Simulation summary

compound	symmetry	method	result
monoclinic Ba6BiSe2At3	No. 12	r²SCAN+rVV10	NN Ba–Se separation 3.27 Å; NN Ba–Bi separation 3.39 Å; NN Ba–At separation 3.60 Å
PdAgZnIn	F-43m	r²SCAN	NN Ag–Zn separation 2.78 Å; NN Pd–In separation 2.78 Å; NN Pd–Zn separation 2.78 Å
tetragonal Mn2TiAl	No. 123	r²SCAN	NN Mn–Al separation 2.68 Å; NN Mn–Ti separation 2.68 Å
Rb2LiSrCl5	Cmc21	r²SCAN+rVV10	NN Li–Cl separation 2.27 Å; NN Sr–Cl separation 2.82 Å; NN Rb–Cl separation 3.19 Å
tetragonal CeMg2Si2	No. 123	r²SCAN	smallest silicon–silicon separation d_min 2.30 Å; NN Mg–Si separation 2.76 Å; NN Ce–Si separation 3.21 Å
SrYMg2	P4/mmm	r²SCAN	NN Sr–Mg separation 3.45 Å; NN Y–Mg separation 3.45 Å
orthorhombic Sm2SiO4Te	No. 57	r²SCAN	NN Si–O separation 1.63 Å; NN Sm–O separation 2.44 Å; NN Sm–Te separation 3.14 Å
triclinic NaAcP2S6	No. 2	r²SCAN	NN P–S separation 2.01 Å; NN Na–S separation 2.85 Å; NN Ac–S separation 3.03 Å
trigonal SrScGa2Al2	No. 164	r²SCAN	NN Ga–Al separation 2.53 Å; NN Sc–Al separation 2.97 Å; NN Sr–Ga separation 3.42 Å
monoclinic Tl2Ca3Cl8	No. 12	r²SCAN+rVV10	NN Ca–Cl separation 2.69 Å; NN Tl–Cl separation 3.10 Å
triclinic Li4Fe2SiO7	No. 2	r²SCAN+U	NN Si–O separation 1.78 Å; NN Fe–O separation 1.92 Å; NN Li–O separation 1.98 Å
trigonal CaSn2Te3	No. 164	r²SCAN+rVV10	NN Sn–Te separation 3.17 Å; NN Ca–Te separation 3.18 Å
monoclinic Ba3Au4Zn7	No. 12	r²SCAN	smallest zinc–zinc separation d_min 2.52 Å; NN Au–Zn separation 2.63 Å; NN Ba–Au separation 3.19 Å
Ba2PdCuSb2	P-6m2	r²SCAN+rVV10	NN Cu–Sb separation 2.64 Å; NN Pd–Sb separation 2.64 Å; NN Ba–Pd separation 3.56 Å
orthorhombic V5Cr5P6	No. 38	r²SCAN	NN V–P separation 2.32 Å; NN Cr–P separation 2.33 Å; smallest chromium–chromium separation d_min 2.39 Å
orthorhombic Y3Co2Si7	No. 65	r²SCAN	NN Co–Si separation 2.21 Å; NN Y–Si separation 2.84 Å
triclinic PtGaF6	No. 2	r²SCAN	NN Ga–F separation 1.82 Å; NN Pt–F separation 1.98 Å
BaYPd4In2	P-6m2	r²SCAN	NN Pd–In separation 2.73 Å; NN Y–Pd separation 2.82 Å; NN Ba–Pd separation 3.42 Å
monoclinic Ba3CaLa2Cu6O13	No. 8	r²SCAN	NN Cu–O separation 1.80 Å; NN Ca–O separation 2.42 Å; NN La–O separation 2.43 Å; NN Ba–O separation 2.76 Å
monoclinic C6H8CuN10O2	No. 14	r²SCAN+rVV10	NN N–H separation 1.03 Å; NN C–H separation 1.09 Å; NN C–O separation 1.25 Å; smallest nitrogen–nitrogen separation d_min 1.30 Å; NN C–N separation 1.33 Å; NN Cu–N separation 1.94 Å
orthorhombic LiNiRhO4	No. 74	r²SCAN+U	NN Ni–O separation 1.94 Å; NN Li–O separation 1.95 Å; NN Rh–O separation 1.98 Å
cubic NiPtF6	No. 225	r²SCAN+U	NN Pt–F separation 1.94 Å; NN Ni–F separation 1.98 Å
rhombohedral Pu2Rh3Al	No. 166	r²SCAN	NN Rh–Al separation 2.51 Å; smallest plutonium–plutonium separation d_min 2.85 Å
monoclinic Ba6Rh2AsI3	No. 12	r²SCAN+rVV10	NN Ba–Rh separation 3.09 Å; NN Ba–As separation 3.21 Å; NN Ba–I separation 3.60 Å
triclinic Ba4Sr4Cu5Co3O24	No. 1	r²SCAN+U	NN Co–O separation 1.79 Å; NN Cu–O separation 1.92 Å; NN Sr–O separation 2.64 Å; NN Ba–O separation 2.72 Å
cubic YMgPd2	No. 225	r²SCAN	NN Mg–Pd separation 2.91 Å; NN Y–Pd separation 2.91 Å
trigonal BaLaPt2Sb2	No. 164	r²SCAN+rVV10	NN Pt–Sb separation 2.64 Å; NN La–Pt separation 3.27 Å; NN Ba–Sb separation 3.53 Å
NaCaNbO4	Cmcm	r²SCAN	NN Nb–O separation 1.83 Å; NN Na–O separation 2.24 Å; NN Ca–O separation 2.32 Å
Cs2SrPuO4	P2/m	r²SCAN+U	NN Pu–O separation 2.18 Å; NN Sr–O separation 2.53 Å; NN Cs–O separation 3.01 Å
monoclinic Sc2AuGe	No. 11	r²SCAN	NN Au–Ge separation 2.74 Å; NN Sc–Au separation 2.81 Å; NN Sc–Ge separation 2.81 Å
triclinic BaCuHg2F8	No. 2	r²SCAN	NN Cu–F separation 1.86 Å; NN Hg–F separation 2.27 Å; NN Ba–F separation 2.55 Å
ErTmAg2S4	P2/m	r²SCAN+rVV10	NN Tm–S separation 2.70 Å; NN Er–S separation 2.71 Å; NN Ag–S separation 2.78 Å